Task: estimate the LAK ΔSCF on r²SCAN geometries result for an O atom (neighbours Ga at 1.82 Å (which has 4 O), Zn at 2.06 Å (4 O), Zn at 2.06 Å (4 O), In at 2.33 Å (5 O); 3.4 Å from the defect) at an O vacancy holding one H (charge +1; as H on metal; the missing O was bonded to 3 In; nearest metals In at 2.0 Å, In at 2.5 Å, Zn at 2.8 Å, In at 2.9 Å and In at 3.3 Å) in amorphous phase of In-Ga-Zn-O with 4:2:3 cation stoichiometry (remark: not checked against measurements; a learned potential made the glass; without the cell's charged background, about 0.2 eV higher per unit of positive charge).
Answer: ΔE<sub>B</sub>(O 1s) with respect to the pristine-film O average 0.72 eV

Task: estimate the dielectric-dependent r²SCAN hybrid on r²SCAN geometries result for Lomer edge dislocation with an Mo interstitial in Si [Fd-3m] (Burgers vector 1/2⟨110⟩, line along ⟨110⟩, glide plane (001), core structure: 5/7 ring, one defect per 15.4 Å of line) (remark: the same calculation in r2SCAN missed its lab check; the crystal between the cell's cores is strongly sheared).
Answer: defect–dislocation binding energy for q = 0, positive for attraction 0.75 eV

Task: estimate the rev-vdW-DF2 + harmonic transition-state theory result for outward diffusion of H at the Ni-terminated δ-Ni2Si(100) surface (axes b < a < c, 1.9 H atoms/nm², from its most stable site up to 2.15 Å deep to that on the surface, no tunneling) (remark: not checked against measurements).
Answer: log10 of the rate coefficient in 1/s at 200 °C 11.9, log10 of the rate coefficient in 1/s at 300 °C 12.1 and log10 of the rate coefficient in 1/s at 400 °C 12.3

Task: estimate the harmonic transition-state theory on RPBE//rev-vdW-DF2 result for the reaction AlH3* + CuCl* → AlH3Cl* + Cu* on Cu(111) (remark: a lower path, on which other bonds change too, may exist; further bonds break past the saddle).
Answer: log10 of the forward rate constant in site⁻¹ s⁻¹ at 200 °C and unit coverages 9.2, log10 of the forward rate constant in site⁻¹ s⁻¹ at 300 °C and unit coverages 9.8, log10 of the forward rate constant in site⁻¹ s⁻¹ at 400 °C and unit coverages 10.2 and log₁₀(k_−1/s⁻¹), reverse step, per site with θ = 1 for each reacting adsorbate, T = 300 °C 5.0

Q: What does RPBE//rev-vdW-DF2 give for SiHN(C(CH<sub>3</sub>)(NCH<sub>3</sub>))(CH<sub>3</sub>)* → SiN(C(CH<sub>3</sub>)(NCH<sub>3</sub>))(CH<sub>3</sub>)* + H* on the Si-terminated NiSi<sub>2</sub>(111) surface?
A: The activation barrier relative to the adsorbed reactant is 0.23 eV.

Task: estimate the ωB97X-D3(BJ) result for the gas-phase ligand exchange Pt(CH2CHCH2)2 + Al(CH3)3 → Pt(CH2CHCH2)(CH3) + Al(CH2CHCH2)(CH3)2.
Answer: reaction entropy ΔS<sub>r</sub> (298 K, 1 bar) 35.4 J/(mol K) and ZPE contribution to the enthalpy of reaction -0.5 kJ/mol

Task: estimate the HSE06+rVV10 on r²SCAN+rVV10 geometries result for Ti single atom on pristine 2D hexagonal bilayer SiO<sub>2</sub>, free-standing (remark: the same calculation in r2SCAN+rVV10 missed its lab check).
Answer: −ΔE<sub>ads</sub> at the most stable site, relative to the free atom 0.15 eV and energy at the penetration transition state, referenced to the free atom 0.43 eV

Q: What does RPBE//r²SCAN+rVV10 give for the removal of one surface atom as HfCl4(g) on rearranged configuration of clean monoclinic HfO<sub>2</sub>(001) after HCl adsorption at 5.7 molecules/nm² (1.05 nm² cell) (remark: not checked against measurements; a rebuilt layer, which a real surface needn't reach; an upper bound)?
A: The removal energy at the easiest site found, with any ligands taken from the surface is 0.35 eV.

Q: What does r²SCAN+rVV10 with HSE06 band edges give for a P substitutional on Mo in molybdenite (MoS<sub>2</sub>) [P6<sub>3</sub>/mmc] (remark: such peaks were too low in GaN; this method missed its lab check on levels)?
A: The peak emission energy E<sub>em</sub> for electron capture at charge 0 (if radiative) is 1.01 eV.

Task: estimate the DD-RSH-CAM + a hydrogenic model with r²SCAN's band mass result for a Na interstitial defect in 3R-InSe (remark: a lower state may be missing; this method missed its lab check).
Answer: ε(0/+1) − E<sub>v</sub> 1.43 eV and E<sub>c</sub> − ε(0/+1) 0.02 eV

Q: What does r²SCAN+rVV10 give for charge-compensated Mg-doped tetragonal HfO<sub>2</sub> (P42/nmc) with Mg on 3.12% of cation sites and vacancies on 1.56% of O sites (clamped to the polar phase's (001) plane at -3% biaxial strain, in its own lowest orientation, one quasi-random Hf31MgO63 cell) (remark: the tetragonal cell is distorted, and is tetragonal only on average)?
A: The mean Bader charge on Mg atoms is 1.77 e, the mean Bader charge on Hf atoms is 2.72 e and the mean Bader charge on O atoms is -1.37 e.

Q: What does scalar-relativistic CCSD(T) give for an isolated pair of neutral N and As atoms (lowest electronic state found, relative to the separate atoms) (remark: not checked against measurements)?
A: The potential energy of interaction with the atoms 0.125 Å apart is 10920.7 eV, the potential energy of interaction with the atoms 0.15 Å apart is 7858.4 eV, the potential energy of interaction with the atoms 0.2 Å apart is 4477.8 eV, the potential energy of interaction with the atoms 0.25 Å apart is 2833.2 eV, the potential energy of interaction with the atoms 0.3 Å apart is 1931.7 eV and the potential energy of interaction with the atoms 0.35 Å apart is 1326.1 eV.

Task: estimate the transition-state theory on ωB97M-V//r²SCAN+rVV10 result for the reaction O-H* + Hf(OiPr)4 → O-Hf(OiPr)3* + iPrOH (Hf(OiPr)4 = tetraisopropoxohafnium) on amorphous Al2O3 with 7.2 OH per nm² (2.22 nm² cell, gas at 10 Pa) (remark: not checked against measurements; an upper limit; one patch of a glass that a learned potential made; the slab has a lower form).
Answer: E<sub>a</sub>,des of the gaseous product at 250 °C (Arrhenius) 0.68 eV and log10 of the rate coefficient for desorption of the gaseous product in s⁻¹ at 250 °C 11.4

Task: estimate the ωB97M-V/SMD//B3LYP-D4 with 12 explicit outer waters result for the acid–base equilibrium [Fe(C<sub>2</sub>H<sub>3</sub>N<sub>3</sub>)(H<sub>2</sub>O)<sub>5</sub>]²⁺ ⇌ H⁺ + [Fe(C<sub>2</sub>H<sub>2</sub>N<sub>3</sub>)(H<sub>2</sub>O)<sub>5</sub>]⁺ in aqueous medium (ligand, in any protonation state: 1,2,4-triazole) (remark: this method missed its lab check; the method's mean absolute error on like measurements is 1.6 log units).
Answer: ionisation constant pKa at 25 °C 8.6 and standard Gibbs free energy change for the reaction at 25 °C 48.9 kJ/mol

Q: What does RPBE on rescaled rev-vdW-DF2 geometries give for one Ge atom filling a single Co vacancy 0.1 Å beneath the Co/Si-terminated (100) facet of CoSi (remark: the same calculation in rev-vdW-DF2 missed its lab check on pure metals; the clean slab may be magnetic)?
A: The Ge-for-Co substitutional energy E<sub>subst</sub> (reference states: pure solid Ge, pure ferromagnetic solid Co) is 0.46 eV.

Q: What does harmonic transition-state theory on rev-vdW-DF2 give for the reaction Mo(C6H6)2* → Mo(cyclo[CCHCHCHCHCH])(C6H6)* + H* on Mo(110) precovered with 4.6 H per nm² (1.75 nm² cell) (remark: this method missed its lab check on clean surfaces' barriers; any barrier to entering the layer is left out; may be too fast, as any rise to the separated fragments isn't counted)?
A: The log10(s<sub>r</sub>) at 300 °C, with s<sub>r</sub> the reactive sticking coefficient without blocking by the layer is 0.0.

Q: What does PBEsol on r²SCAN geometries give for a lattice N atom given an initial recoil energy in AlN [P6<sub>3</sub>mc] (wurtzite structure, bonded to 4 Al, 192-atom cell at 0 K, kicked along [-1 0.57 0.43 0.55], 33° from pointing at a bonded neighbour, on a line that passes 1.0 Å from the Al atom 1.6 Å ahead, one trajectory after a recoil of 20.6 eV) (remark: not checked against measurements)?
A: The total formation energy of the relaxed residual defects is 8.81 eV.

Q: What does ωB97M-V/SMD//B3LYP-D4 give for HBr-mediated Ga–P bond scission in the GaP model cluster Ga(OH)<sub>2</sub>(H<sub>2</sub>O)-PH<sub>2</sub> in water (3 further explicit waters, etchant at 1 mol/L, its parts already together, a path on which the metal first binds the new group) (remark: this method missed its lab check; in ωB97M-V/SMD it lies below a neighboring minimum, so is no barrier from that side; includes the metal's uptake of water; the metal may hold too few waters)?
A: The G<sub>rel</sub> of the 3rd TS (Ga-P bond-breaking step, T = 25 °C, zero at isolated reactants) is -31.0 kJ/mol.

Q: What does ωB97X-D3(BJ) give for gaseous AlH(NCO)⁺ (singlet, cation of: hydrido(isocyanato)aluminium)?
A: The zero-point vibrational energy is 0.565 eV, the lowest vibrational frequency in the harmonic approximation is 102 cm-1 and the highest harmonic vibrational frequency is 2415 cm-1.

Task: estimate the PBE0-D3(BJ)//ωB97X-D3(BJ) result for gaseous nHexNH2 (name: hexylamine).
Answer: vertical ionization energy 9.13 eV and adiabatic ionization energy (AIE) 8.28 eV

Task: estimate the harmonic transition-state theory on r²SCAN+rVV10//rev-vdW-DF2 result for the reaction Al(N(CH3)2)2(EtCp)* → Al(N(CH3)2)2* + (EtCp)* on Al/Co-terminated CoAl(110) (remark: the same calculation in rev-vdW-DF2 missed its lab check on barriers; the energy of spin polarization is rev-vdW-DF2's; the slab's lower magnetic state isn't used).
Answer: log10 k<sub>fwd</sub> (s⁻¹) at 200 °C 8.3, log10 k<sub>fwd</sub> (s⁻¹) at 300 °C 9.3, log10 k<sub>fwd</sub> (s⁻¹) at 400 °C 9.9, log₁₀(k_−1/s⁻¹), reverse step, per site with θ = 1 for each reacting adsorbate, T = 300 °C 8.7 and log10 of the reaction probability per incident gas molecule at 300 °C 0.0

Task: estimate the optB88-vdW//PBE0-D3(BJ) result for the gas-phase reaction Hf(N(CH3)2)3Cp → HfH(N(CH3)2)2Cp + CH3NCH2 (remark: the same calculation in ωB97M-V missed its lab check on main-group barriers).
Answer: enthalpy of activation at 298 K for a single step 179.8 kJ/mol

Q: What does r²SCAN with half a core hole give for an O atom (of a hydroxyl; neighbours Ga at 2.02 Å (which has 5 O), Zn at 2.07 Å (5 O), In at 2.23 Å (5 O); H at 0.974 Å; 0.97 Å from the defect) at interstitial H (charge +1; as a hydroxyl; nearest metals Zn at 2.6 Å, Ga at 2.7 Å, In at 2.7 Å, Zn at 2.7 Å and Zn at 2.8 Å) in a-InGaZnO<sub>4</sub> (cooling rate 270 K/ps) (1 eV broadening, energy scale calibrated to ZnO's measured peak) (remark: not checked against measurements; a learned potential made the glass)?
A: The O K-edge XAS peak cross-section (1st of 2 peaks) is 1.52 Mb and the O K-edge XAS intensity at the top of peak 2 of 2 (as a cross section) is 0.50 Mb.

Task: estimate the ωB97M-V/C-PCM//B3LYP-D4 result for Si–N bond cleavage in the silicon nitride cluster model SiF<sub>3</sub>-NHSiH<sub>3</sub> by two HF molecules in aqueous solution (3 further explicit waters, etchant at 1 mol/L, its parts already together, associative path) (remark: this method missed its lab check; no saddle was found, so a constrained structure stands in for it).
Answer: Gibbs free energy of the fourth transition state (Si-N bond cleavage) relative to the separated reactants at 25 °C -4.9 kJ/mol